With LAK + Boltzmann transport with a constant relaxation time, we obtain for ScPt2In (Fm-3m) (r2SCAN structure) (remark: the same calculation in r2SCAN missed its lab check on Hall coefficients for a constant mean free path; the lattice has imaginary phonons at 295 K in one or more functionals) an ordinary Hall effect (OHE) coefficient at 295 K (weak field, negative for electrons) of 0.322 ×10⁻¹⁰ m³/C. Calculations on barium aluminum germanide (BaAlGe) (P-6m2) (cell and coordinates from the r²SCAN meta-GGA) with LAK + Boltzmann transport with a constant mean free path (remark: the same calculation in r2SCAN missed its lab check; the lattice has imaginary phonons at 295 K in one or more functionals; so anisotropic that a polycrystal's value can lie far from the mean) yield a normal Hall coefficient at 295 K (low field along a, negative for n-type conduction) of 3.50 ×10⁻¹⁰ m³/C, a low-field ordinary R$_{H}$ (295 K, H ∥ c) of -3.09 ×10⁻¹⁰ m³/C and an orientation-averaged normal Hall coefficient at 295 K (low field, negative for n-type conduction) of 1.30 ×10⁻¹⁰ m³/C. With r2SCAN + Boltzmann transport with a constant mean free path, we obtain for intermetallic ScCu$_{4}$In (F-43m) (cell and coordinates from the r²SCAN meta-GGA) (remark: this method missed its lab check; the mean Hall coefficient's sign depends on the scattering that is assumed; the bands' parts of the mean Hall coefficient nearly cancel, so unequal scattering could change even its sign) an ordinary Hall effect (OHE) coefficient at 295 K (weak field, negative for electrons) of 17.2 ×10⁻¹⁰ m³/C. Calculations on monoclinic CoSb2 (P21/c) (r2SCAN structure, axes b < a < c) with LAK + Boltzmann transport with a constant mean free path (remark: the same calculation in r2SCAN missed its lab check; its Fermi surface is small, so slight doping could change this greatly; a component's sign depends on the scattering that is assumed) yield an orientation-averaged normal Hall coefficient at 295 K (low field, negative for n-type conduction) of 77.0 ×10⁻¹⁰ m³/C. Calculations on titanium thallium carbide (Ti$_{2}$TlC) (P6$_{3}$/mmc) (cell and coordinates from the r²SCAN meta-GGA) with LAK + Boltzmann transport with a constant relaxation time (remark: the same calculation in r2SCAN missed its lab check on Hall coefficients for a constant mean free path; so anisotropic that a polycrystal's value can lie far from the mean) yield a normal Hall coefficient at 295 K (low field along a, negative for n-type conduction) of 0.228 ×10⁻¹⁰ m³/C, a low-field ordinary R$_{H}$ (295 K, H ∥ c) of 2.30 ×10⁻¹⁰ m³/C and an orientation-averaged normal Hall coefficient at 295 K (low field, negative for n-type conduction) of 0.919 ×10⁻¹⁰ m³/C. Calculations on tungsten nickel boride (W$_{2}$NiB$_{2}$) (Immm) (relaxed using the r2SCAN functional, a the shortest axis and c the longest) with LAK + Boltzmann transport with a constant mean free path (remark: the same calculation in r2SCAN missed its lab check) yield a normal Hall coefficient at 295 K (low field along a, negative for n-type conduction) of 6.91 ×10⁻¹⁰ m³/C, a 295 K ordinary Hall coeff. (low field, B along b, − for electrons, + for holes) of -4.96 ×10⁻¹⁰ m³/C, a low-field ordinary R$_{H}$ (295 K, H ∥ c) of 4.80 ×10⁻¹⁰ m³/C and an orientation-averaged normal Hall coefficient at 295 K (low field, negative for n-type conduction) of 2.25 ×10⁻¹⁰ m³/C. Calculations on intermetallic LuZnSn$_{2}$ (P4/nmm) (cell and coordinates from the r²SCAN meta-GGA) with r2SCAN + Boltzmann transport with a constant relaxation time (remark: this method missed its lab check on Hall coefficients for a constant mean free path) yield a normal Hall coefficient at 295 K (low field along a, negative for n-type conduction) of 0.434 ×10⁻¹⁰ m³/C, a low-field ordinary R$_{H}$ (295 K, H ∥ c) of 0.717 ×10⁻¹⁰ m³/C and an orientation-averaged normal Hall coefficient at 295 K (low field, negative for n-type conduction) of 0.528 ×10⁻¹⁰ m³/C. Calculations on yttrium platinum arsenide (YPtAs) (P6$_{3}$/mmc) (cell and coordinates from the r²SCAN meta-GGA) with r2SCAN with spin–orbit coupling + Boltzmann transport with a constant mean free path (remark: the same calculation in r2SCAN missed its lab check; so anisotropic that a polycrystal's value can lie far from the mean) yield a normal Hall coefficient at 295 K (low field along a, negative for n-type conduction) of -8.88 ×10⁻¹⁰ m³/C, a low-field ordinary R$_{H}$ (295 K, H ∥ c) of 22.6 ×10⁻¹⁰ m³/C and an orientation-averaged normal Hall coefficient at 295 K (low field, negative for n-type conduction) of 1.60 ×10⁻¹⁰ m³/C. With r2SCAN with spin–orbit coupling + Boltzmann transport with a constant mean free path, we obtain for La$_{2}$C$_{2}$Cl (C2/c) (relaxed using the r2SCAN functional, b the shortest axis and a the longest) (remark: the same calculation in r2SCAN missed its lab check; the mean Hall coefficient's sign depends on the scattering that is assumed; so anisotropic that a polycrystal's value can lie far from the mean; numerically unsure, as it hardly conducts in one direction) an orientation-averaged normal Hall coefficient at 295 K (low field, negative for n-type conduction) of 17.8 ×10⁻¹⁰ m³/C. With HSE06 + Boltzmann transport with a constant mean free path, we obtain for magnesium iridium silicide (MgIr$_{3}$Si$_{7}$) (R-3c) (cell and coordinates from the r²SCAN meta-GGA) (remark: the same calculation in r2SCAN missed its lab check) a normal Hall coefficient at 295 K (low field along a, negative for n-type conduction) of 6.36 ×10⁻¹⁰ m³/C, a low-field ordinary R$_{H}$ (295 K, H ∥ c) of 9.45 ×10⁻¹⁰ m³/C and an orientation-averaged normal Hall coefficient at 295 K (low field, negative for n-type conduction) of 7.39 ×10⁻¹⁰ m³/C. With LAK + Boltzmann transport with a constant relaxation time, we obtain for CaBe2Ge2 (P4/nmm) (r2SCAN structure) (remark: the same calculation in r2SCAN missed its lab check on Hall coefficients for a constant mean free path; so anisotropic that a polycrystal's value can lie far from the mean) a normal Hall coefficient at 295 K (low field along a, negative for n-type conduction) of 4.76 ×10⁻¹⁰ m³/C, a low-field ordinary R$_{H}$ (295 K, H ∥ c) of 1.28 ×10⁻¹⁰ m³/C and an orientation-averaged normal Hall coefficient at 295 K (low field, negative for n-type conduction) of 3.60 ×10⁻¹⁰ m³/C. Calculations on intermetallic RhGa$_{3}$ (Cmcm) (lattice constants a < c < b) with r2SCAN + Boltzmann transport with electron-phonon scattering (remark: this method missed its lab check on Hall coefficients for a constant mean free path) yield a normal Hall coefficient at 295 K (low field along a, negative for n-type conduction) of 5.75 ×10⁻¹⁰ m³/C, a 295 K ordinary Hall coeff. (low field, B along b, − for electrons, + for holes) of 4.20 ×10⁻¹⁰ m³/C, a low-field ordinary R$_{H}$ (295 K, H ∥ c) of 3.05 ×10⁻¹⁰ m³/C, an orientation-averaged normal Hall coefficient at 295 K (low field, negative for n-type conduction) of 4.33 ×10⁻¹⁰ m³/C and a phonon-limited Hall mobility at 295 K from direction-averaged transport coefficients of 13 cm²/Vs. Calculations on Ni3ZnB2 (C2/m) (r2SCAN structure, axes b < c < a) with LAK + Boltzmann transport with a constant mean free path (remark: the same calculation in r2SCAN missed its lab check) yield an orientation-averaged normal Hall coefficient at 295 K (low field, negative for n-type conduction) of 0.261 ×10⁻¹⁰ m³/C. With r2SCAN + Boltzmann transport with a constant relaxation time, we obtain for tetragonal molybdenum disilicide (cell and coordinates from the r²SCAN meta-GGA) (remark: this method missed its lab check on Hall coefficients for a constant mean free path) a normal Hall coefficient at 295 K (low field along a, negative for n-type conduction) of -7.88 ×10⁻¹⁰ m³/C, a low-field ordinary R$_{H}$ (295 K, H ∥ c) of 54.7 ×10⁻¹⁰ m³/C and an orientation-averaged normal Hall coefficient at 295 K (low field, negative for n-type conduction) of 13.0 ×10⁻¹⁰ m³/C. With LAK + Boltzmann transport with a constant relaxation time, we obtain for Ba5Sn3 (I4/mcm) (r2SCAN structure) (remark: the same calculation in r2SCAN missed its lab check on Hall coefficients for a constant mean free path; its Fermi surface is small, so slight doping could change this greatly; so anisotropic that a polycrystal's value can lie far from the mean) a normal Hall coefficient at 295 K (low field along a, negative for n-type conduction) of -101 ×10⁻¹⁰ m³/C, a low-field ordinary R$_{H}$ (295 K, H ∥ c) of 208 ×10⁻¹⁰ m³/C and an orientation-averaged normal Hall coefficient at 295 K (low field, negative for n-type conduction) of 2.03 ×10⁻¹⁰ m³/C. Calculations on molybdenum nickel phosphide (MoNiP$_{2}$) (P6$_{3}$/mmc) (cell and coordinates from the r²SCAN meta-GGA) with r2SCAN with spin–orbit coupling + Boltzmann transport with a constant mean free path (remark: the same calculation in r2SCAN missed its lab check; the mean Hall coefficient's sign depends on the scattering that is assumed) yield a normal Hall coefficient at 295 K (low field along a, negative for n-type conduction) of 3.21 ×10⁻¹⁰ m³/C, a low-field ordinary R$_{H}$ (295 K, H ∥ c) of -9.89 ×10⁻¹⁰ m³/C and an orientation-averaged normal Hall coefficient at 295 K (low field, negative for n-type conduction) of -1.16 ×10⁻¹⁰ m³/C. Calculations on B2 LuZn with RPBE + Boltzmann transport with electron-phonon scattering (remark: the same calculation in r2SCAN missed its lab check on Hall coefficients for a constant mean free path) yield an ordinary Hall effect (OHE) coefficient at 295 K (weak field, negative for electrons) of -0.895 ×10⁻¹⁰ m³/C and a 295 K carrier Hall mobility (phonon scattering only) of 4.5 cm²/Vs. With PBEsol + Boltzmann transport with a constant relaxation time, we obtain for calcium zinc silicide (CaZn$_{2}$Si$_{2}$) (I4/mmm) (cell and coordinates from the r²SCAN meta-GGA) (remark: the same calculation in r2SCAN missed its lab check on Hall coefficients for a constant mean free path; a component's sign depends on the scattering that is assumed) a normal Hall coefficient at 295 K (low field along a, negative for n-type conduction) of 3.15 ×10⁻¹⁰ m³/C, a low-field ordinary R$_{H}$ (295 K, H ∥ c) of 1.12 ×10⁻¹⁰ m³/C and an orientation-averaged normal Hall coefficient at 295 K (low field, negative for n-type conduction) of 2.47 ×10⁻¹⁰ m³/C. Calculations on L12 Mg$_{3}$In (Pm-3m) (cell and coordinates from the r²SCAN meta-GGA) with PBEsol + Boltzmann transport with a constant mean free path (remark: the same calculation in r2SCAN missed its lab check; the mean Hall coefficient's sign depends on the scattering that is assumed) yield an ordinary Hall effect (OHE) coefficient at 295 K (weak field, negative for electrons) of -0.037 ×10⁻¹⁰ m³/C. Calculations on rutile TaO2 (P42/mnm) (r2SCAN structure) with LAK + Boltzmann transport with a constant mean free path (remark: the same calculation in r2SCAN missed its lab check; the lattice has imaginary phonons at 295 K in one or more functionals; so anisotropic that a polycrystal's value can lie far from the mean) yield a normal Hall coefficient at 295 K (low field along a, negative for n-type conduction) of -2.54 ×10⁻¹⁰ m³/C, a low-field ordinary R$_{H}$ (295 K, H ∥ c) of -5.87 ×10⁻¹⁰ m³/C and an orientation-averaged normal Hall coefficient at 295 K (low field, negative for n-type conduction) of -3.65 ×10⁻¹⁰ m³/C. With r2SCAN + Boltzmann transport with a constant relaxation time, we obtain for Chevrel-phase Mo$_{3}$Te$_{4}$ (cell and coordinates from the r²SCAN meta-GGA) (remark: this method missed its lab check on Hall coefficients for a constant mean free path; the mean Hall coefficient's sign depends on the scattering that is assumed) a normal Hall coefficient at 295 K (low field along a, negative for n-type conduction) of -22.5 ×10⁻¹⁰ m³/C, a low-field ordinary R$_{H}$ (295 K, H ∥ c) of 29.2 ×10⁻¹⁰ m³/C and an orientation-averaged normal Hall coefficient at 295 K (low field, negative for n-type conduction) of -5.30 ×10⁻¹⁰ m³/C. Calculations on platinum bismuth iodide (Pt$_{5}$Bi$_{8}$I$_{3}$) (C2/m) (relaxed using the r2SCAN functional, b the shortest axis and a the longest) with r2SCAN + Boltzmann transport with a constant relaxation time (remark: this method missed its lab check on Hall coefficients for a constant mean free path; without dispersion, so weakly bound layers or chains may lie too far apart; so anisotropic that a polycrystal's value can lie far from the mean) yield an orientation-averaged normal Hall coefficient at 295 K (low field, negative for n-type conduction) of 10.6 ×10⁻¹⁰ m³/C. With r2SCAN + Boltzmann transport with a constant mean free path, we obtain for intermetallic Hf$_{2}$Cd (I4/mmm) (cell and coordinates from the r²SCAN meta-GGA) (remark: this method missed its lab check; a component's sign depends on the scattering that is assumed) a normal Hall coefficient at 295 K (low field along a, negative for n-type conduction) of 8.99 ×10⁻¹⁰ m³/C, a low-field ordinary R$_{H}$ (295 K, H ∥ c) of -2.94 ×10⁻¹⁰ m³/C and an orientation-averaged normal Hall coefficient at 295 K (low field, negative for n-type conduction) of 5.01 ×10⁻¹⁰ m³/C. With r2SCAN + Boltzmann transport with a constant mean free path, we obtain for intermetallic SrCu$_{2}$Sn$_{2}$ (C2/m) (relaxed using the r2SCAN functional, b the shortest axis and a the longest) (remark: this method missed its lab check) an orientation-averaged normal Hall coefficient at 295 K (low field, negative for n-type conduction) of 2.25 ×10⁻¹⁰ m³/C.